Computed values

BaAu4Ga (C2/m) was studied in r²SCAN, where its 5p-projected electron count per Ba site in the occupied bands equals 6.0, its occupied Ba 5p band centre relative to E_F equals -13.67 eV, its 5d-projected electron count per Au site in the occupied bands equals 9.7, its occupied Au 5d band centre relative to E_F equals -4.48 eV, its 4s-projected electron count per Ga site in the occupied bands equals 1.5 and its occupied Ga 4s band centre relative to E_F equals -6.36 eV.
Within r2SCAN+U, zinc cobalt iridium oxide (ZnCoIrO₆) (P3̄1c) is found to have a 2p-projected electron count per O site in the occupied bands of 4.8 and an occupied O 2p band centre relative to E_F of -3.70 eV.
magnesium iridium antimonide (MgIrSb) (F4̄3m) was studied in r²SCAN, where its 5d-projected electron count per Ir site in the occupied bands equals 8.5, its occupied Ir 5d band centre relative to E_F equals -2.60 eV, its 5s-projected electron count per Sb site in the occupied bands equals 1.7, its occupied Sb 5s band centre relative to E_F equals -10.15 eV, its 5p-projected electron count per Sb site in the occupied bands equals 3.6 and its occupied Sb 5p band centre relative to E_F equals -4.00 eV.
Within r2SCAN+rVV10, BaBS₃ (P1) is found to have a 5p-projected electron count per Ba site in the occupied bands of 6.0, a DOS-weighted average of E − E_VBM over occupied Ba 5p states of -12.57 eV, a 2p-projected electron count per B site in the occupied bands of 2.3, a 3p-projected electron count per S site in the occupied bands of 4.7 and a DOS-weighted average of E − E_VBM over occupied S 3p states of -2.88 eV.
hafnium cobalt iridium arsenide (Hf₂CoIrAs₂) (Pm) was studied in r²SCAN, where its 5d-projected electron count per Hf site in the occupied bands equals 3.0, its DOS-weighted average of E − E_VBM over occupied Hf 5d states equals -2.66 eV, its 3d-projected electron count per Co site in the occupied bands equals 8.0, its DOS-weighted average of E − E_VBM over occupied Co 3d states equals -1.55 eV, its 5d-projected electron count per Ir site in the occupied bands equals 8.0 and its DOS-weighted average of E − E_VBM over occupied Ir 5d states equals -3.09 eV.
C10H3Cl6NO (P21) was studied in r2SCAN+rVV10, where its 2p-projected electron count per C site in the occupied bands equals 2.5, its DOS-weighted average of E − E_VBM over occupied C 2p states equals -5.66 eV, its 1s-projected electron count per H site in the occupied bands equals 0.6, its DOS-weighted average of E − E_VBM over occupied H 1s states equals -7.19 eV, its 2p-projected electron count per O site in the occupied bands equals 4.6 and its DOS-weighted average of E − E_VBM over occupied O 2p states equals -5.78 eV.
Within r²SCAN, MgIr2B2 (I4/mmm) is found to have a 5d-projected electron count per Ir site in the occupied bands of 8.0, an occupied Ir 5d band centre relative to E_F of -3.48 eV, a 2p-projected electron count per B site in the occupied bands of 2.6 and an occupied B 2p band centre relative to E_F of -4.48 eV.
Within r²SCAN, ilmenite-type ZnGeO₃ (R3̄) is found to have a 3d-projected electron count per Zn site in the occupied bands of 9.9, a DOS-weighted average of E − E_VBM over occupied Zn 3d states of -4.00 eV, a 4s-projected electron count per Ge site in the occupied bands of 0.6, a DOS-weighted average of E − E_VBM over occupied Ge 4s states of -7.46 eV, a 4p-projected electron count per Ge site in the occupied bands of 0.9 and a DOS-weighted average of E − E_VBM over occupied Ge 4p states of -4.43 eV.
Within r²SCAN, Zr3Ga3Al (C2/m) is found to have a 3p-projected electron count per Al site in the occupied bands of 2.1 and an occupied Al 3p band centre relative to E_F of -3.54 eV.
LaPdPtAl intermetallic (P6̄m2) was studied in r²SCAN, where its 5d-projected electron count per La site in the occupied bands equals 2.0, its occupied La 5d band centre relative to E_F equals -2.75 eV, its 4f-projected electron count per La site in the occupied bands equals 0.2, its occupied La 4f band centre relative to E_F equals -2.40 eV, its 4d-projected electron count per Pd site in the occupied bands equals 9.3 and its occupied Pd 4d band centre relative to E_F equals -3.46 eV.
CsEuI₂Cl (P4/mbm) was studied in r2SCAN+rVV10, where its 5p-projected electron count per Cs site in the occupied bands equals 6.0, its DOS-weighted average of E − E_VBM over occupied Cs 5p states equals -10.47 eV, its 5d-projected electron count per Eu site in the occupied bands equals 1.3, its 4f-projected electron count per Eu site in the occupied bands equals 7.0, its DOS-weighted average of E − E_VBM over occupied Eu 4f states equals -0.13 eV and its 5p-projected electron count per I site in the occupied bands equals 5.4.
Within r²SCAN, La₂Y₅ intermetallic (C2/c) is found to have a 5d-projected electron count per La site in the occupied bands of 2.5, an occupied La 5d band centre relative to E_F of -1.05 eV, a 4f-projected electron count per La site in the occupied bands of 0.1, an occupied La 4f band centre relative to E_F of -0.60 eV, a 4d-projected electron count per Y site in the occupied bands of 1.9 and an occupied Y 4d band centre relative to E_F of -0.90 eV.
Mg₃IrPt₂In₃ intermetallic (P6̄2m) was studied in r²SCAN, where its 5d-projected electron count per Ir site in the occupied bands equals 8.3, its occupied Ir 5d band centre relative to E_F equals -2.57 eV, its 5d-projected electron count per Pt site in the occupied bands equals 9.3, its occupied Pt 5d band centre relative to E_F equals -3.11 eV, its 5s-projected electron count per In site in the occupied bands equals 1.3 and its occupied In 5s band centre relative to E_F equals -6.11 eV.
Within r²SCAN, Ho3CrB7 (Cmcm) is found to have a 5d-projected electron count per Ho site in the occupied bands of 2.1, an occupied Ho 5d band centre relative to E_F of -3.10 eV, a 3d-projected electron count per Cr site in the occupied bands of 4.9, an occupied Cr 3d band centre relative to E_F of -2.17 eV, a 2p-projected electron count per B site in the occupied bands of 2.5 and an occupied B 2p band centre relative to E_F of -3.59 eV.
Within r2SCAN+U+rVV10, C₁₄H₂₈CoNa₂O₂₀ (P1̄) is found to have a 2p-projected electron count per O site in the occupied bands of 4.9 and a DOS-weighted average of E − E_VBM over occupied O 2p states of -4.03 eV.
C₁₃H₁₀Cl₂N₂PtS (P1̄) was studied in r2SCAN+rVV10, where its 2p-projected electron count per C site in the occupied bands equals 2.8, its DOS-weighted average of E − E_VBM over occupied C 2p states equals -4.95 eV, its 3p-projected electron count per S site in the occupied bands equals 3.7, its DOS-weighted average of E − E_VBM over occupied S 3p states equals -3.88 eV, its 3p-projected electron count per Cl site in the occupied bands equals 5.3 and its DOS-weighted average of E − E_VBM over occupied Cl 3p states equals -2.74 eV.